Computed values

At the optB88-vdW//rev-vdW-DF2 level, the net reaction CoH(PF3)4 + 1/4 HCHO → Co + 4 PF3 + 1/4 CH4 + 1/4 H2O (solid Co, all other species gaseous) (remark: this method missed its lab check, putting depositions too far uphill) shows a reaction energy without zero-point or thermal corrections of 1.47 eV, a free energy change of the reaction at 200 °C, 1 bar of each gas of -1.21 eV, a free energy change of the reaction at 300 °C, 1 bar of each gas of -1.73 eV and a free energy change of the reaction at 400 °C, 1 bar of each gas of -2.24 eV.
According to r2SCAN+rVV10//rev-vdW-DF2, the reaction Pt(CH3)2(CO)2(g) + 7 H2O2(g) → Pt(s) + 2 CO2(g) + 2 CO(g) + 10 H2O(g) (remark: this method missed its lab check, putting depositions too far uphill) has a reaction energy without zero-point or thermal corrections of -21.62 eV, a free energy change of the reaction at 200 °C, 1 bar of each gas of -25.55 eV, a free energy change of the reaction at 300 °C, 1 bar of each gas of -26.32 eV and a free energy change of the reaction at 400 °C, 1 bar of each gas of -27.07 eV.
At the RPBE//rev-vdW-DF2 level, the reaction Zr(CH3)2Cp2(g) + 2 SiH3CH3(g) → ZrSi2(s) + CpH(g) + 9/2 C2H4(g) + 2 H2(g) (remark: this method missed its lab check, putting depositions too far uphill) shows a reaction energy without zero-point or thermal corrections of 2.27 eV, a free energy change of the reaction at 200 °C, 1 bar of each gas of -0.70 eV, a free energy change of the reaction at 300 °C, 1 bar of each gas of -1.30 eV and a free energy change of the reaction at 400 °C, 1 bar of each gas of -1.89 eV.
According to RPBE//rev-vdW-DF2, the reaction Hf(N(CH3)2)3Cp(g) + SiCl4(g) → HfSi(s) + 4 C2H4(g) + 3 HCN(g) + 4 HCl(g) (remark: this method missed its lab check, putting depositions too far uphill) has a reaction energy without zero-point or thermal corrections of 9.09 eV, a free energy change of the reaction at 200 °C, 1 bar of each gas of 1.65 eV, a free energy change of the reaction at 300 °C, 1 bar of each gas of 0.28 eV and a free energy change of the reaction at 400 °C, 1 bar of each gas of -1.07 eV.
At the RPBE//rev-vdW-DF2 level, the reaction Cu(hfac)2(g) + 2 Al(CH3)3(g) + 21/2 H2(g) → CuAl(s) + Al(hfac)(CH3)2(g) + CH3CCH(g) + C2H4(g) + 4 CH4(g) + 2 H2O(g) + 6 HF(g) (hfac: hexafluoroacetylacetonate) (remark: this method missed its lab check, putting depositions too far uphill) shows a reaction energy without zero-point or thermal corrections of -9.84 eV, a free energy change of the reaction at 200 °C, 1 bar of each gas of -10.10 eV, a free energy change of the reaction at 300 °C, 1 bar of each gas of -10.45 eV and a free energy change of the reaction at 400 °C, 1 bar of each gas of -10.77 eV.
At the RPBE//rev-vdW-DF2 level, the reaction 20 Mo(s) + MoCp2Cl2(g) → MoCl2(s) + 10 Mo2C(s) + 5 H2(g) (remark: this method missed its lab check, putting depositions too far uphill) shows a reaction energy without zero-point or thermal corrections of -4.58 eV, a free energy change of the reaction at 200 °C, 1 bar of each gas of -7.94 eV, a free energy change of the reaction at 300 °C, 1 bar of each gas of -8.35 eV and a free energy change of the reaction at 400 °C, 1 bar of each gas of -8.80 eV.
According to r2SCAN+rVV10//rev-vdW-DF2, the reaction Rh(MeCp)(chd)(g) + 15/2 H2(g) → Rh(s) + C6H6(g) + 6 CH4(g) (chd: 1,3-cyclohexadiene) (remark: this method missed its lab check, putting depositions too far uphill) has a reaction energy without zero-point or thermal corrections of -7.41 eV, a free energy change of the reaction at 200 °C, 1 bar of each gas of -5.93 eV, a free energy change of the reaction at 300 °C, 1 bar of each gas of -5.84 eV and a free energy change of the reaction at 400 °C, 1 bar of each gas of -5.73 eV.
According to rev-vdW-DF2, the reaction 3 Mo(N(CH3)2)4(g) + SiHCl3(g) → Mo3Si(s) + 12 CH3NCH2(g) + 5 H2(g) + 3 HCl(g) (remark: this method missed its lab check, putting depositions too far uphill) has a reaction energy without zero-point or thermal corrections of 10.65 eV, a free energy change of the reaction at 200 °C, 1 bar of each gas of -2.54 eV, a free energy change of the reaction at 300 °C, 1 bar of each gas of -4.86 eV and a free energy change of the reaction at 400 °C, 1 bar of each gas of -7.20 eV.
According to optB88-vdW//rev-vdW-DF2, the reaction Ni(tmeda)Cl2(g) + SiH4(g) → Ni(s) + tmeda(g) + SiCl2(g) + 2 H2(g) (tmeda: tetramethylethylenediamine) (remark: this method missed its lab check, putting depositions too far uphill) has a reaction energy without zero-point or thermal corrections of 0.58 eV, a free energy change of the reaction at 200 °C, 1 bar of each gas of -1.09 eV, a free energy change of the reaction at 300 °C, 1 bar of each gas of -1.39 eV and a free energy change of the reaction at 400 °C, 1 bar of each gas of -1.70 eV.
According to RPBE//rev-vdW-DF2, the reaction Zr(N(CH3)2)4(g) + 3 Al(C2H5)3(g) → ZrAl3(s) + 4 CH3NCH2(g) + 9 C2H4(g) + 13/2 H2(g) (remark: this method missed its lab check, putting depositions too far uphill) has a reaction energy without zero-point or thermal corrections of 10.68 eV, a free energy change of the reaction at 200 °C, 1 bar of each gas of -0.85 eV, a free energy change of the reaction at 300 °C, 1 bar of each gas of -2.85 eV and a free energy change of the reaction at 400 °C, 1 bar of each gas of -4.85 eV.
According to rev-vdW-DF2, the reaction ScCp2Cl(g) + 5/14 Si3H8(g) → ScSi(s) + 2 CpH(g) + 1/14 SiCl2(g) + 6/7 HCl(g) (remark: this method missed its lab check, putting depositions too far uphill) has a reaction energy without zero-point or thermal corrections of 2.34 eV, a free energy change of the reaction at 200 °C, 1 bar of each gas of 1.40 eV, a free energy change of the reaction at 300 °C, 1 bar of each gas of 1.19 eV and a free energy change of the reaction at 400 °C, 1 bar of each gas of 1.00 eV.
At the r2SCAN+rVV10//rev-vdW-DF2 level, the reaction Cu(acac)2(g) + 1/2 (CH3)2NNH2(g) → Cu(s) + 4/3 Hacac(g) + 2/3 CH3CCH(g) + 2/3 CH2CO(g) + 1/2 CH2NH(g) + 1/2 HCN(g) + 2/3 H2O(g) (Hacac: acetylacetone (enol), acac: acetylacetonate) (remark: this method missed its lab check, putting depositions too far uphill) shows a reaction energy without zero-point or thermal corrections of 2.61 eV, a free energy change of the reaction at 200 °C, 1 bar of each gas of 0.07 eV, a free energy change of the reaction at 300 °C, 1 bar of each gas of -0.39 eV and a free energy change of the reaction at 400 °C, 1 bar of each gas of -0.86 eV.
At the rev-vdW-DF2 level, the reaction Ir(hfac)(CO)2(g) + 3 O3(g) + 9/2 H2(g) → Ir(s) + CF3CHO(g) + CO2(g) + 3 CO(g) + 3 O2(g) + CH4(g) + H2O(g) + 3 HF(g) (hfac: hexafluoroacetylacetonate) (remark: this method missed its lab check, putting depositions too far uphill) shows a reaction energy without zero-point or thermal corrections of -10.34 eV, a free energy change of the reaction at 200 °C, 1 bar of each gas of -13.71 eV, a free energy change of the reaction at 300 °C, 1 bar of each gas of -14.50 eV and a free energy change of the reaction at 400 °C, 1 bar of each gas of -15.27 eV.
At the r2SCAN+rVV10//rev-vdW-DF2 level, the reaction 1.085 W(s) + O3(g) → 0.06383 W17O47(s) (remark: not checked against measurements) shows a reaction energy without zero-point or thermal corrections of -11.29 eV, a free energy change of the reaction at 200 °C, 1 bar of each gas of -10.28 eV, a free energy change of the reaction at 300 °C, 1 bar of each gas of -10.08 eV and a free energy change of the reaction at 400 °C, 1 bar of each gas of -9.89 eV.
According to r2SCAN+rVV10//rev-vdW-DF2, the reaction MoCp2Cl2(g) + 5/4 H2O(g) → Mo(s) + 7/4 CpH(g) + 5/4 CO(g) + 2 HCl(g) (remark: this method missed its lab check, putting depositions too far uphill) has a reaction energy without zero-point or thermal corrections of 3.51 eV, a free energy change of the reaction at 200 °C, 1 bar of each gas of 1.04 eV, a free energy change of the reaction at 300 °C, 1 bar of each gas of 0.60 eV and a free energy change of the reaction at 400 °C, 1 bar of each gas of 0.16 eV.
According to rev-vdW-DF2, the reaction 2 Ru(Me-amd)2(CO)2(g) + 3 SiH3N(CH3)2(g) → Ru2Si3(s) + 4 CH3NCCH2(g) + 3 CH3NCH2(g) + 4 HCN(g) + 4 CO(g) + 12 H2(g) (Me-amd: N,N'-dimethylacetamidinate) (remark: this method missed its lab check, putting depositions too far uphill) has a reaction energy without zero-point or thermal corrections of 18.83 eV, a free energy change of the reaction at 200 °C, 1 bar of each gas of 1.42 eV, a free energy change of the reaction at 300 °C, 1 bar of each gas of -1.60 eV and a free energy change of the reaction at 400 °C, 1 bar of each gas of -4.65 eV.